## orthorhombic CaPd5P2 (Immm, #71), (011) slab, outermost layer half a layer of Ca, subsurface Pd
r2SCAN results
displacement of surface calcium atoms away from the middle of the slab: -0.63 angstrom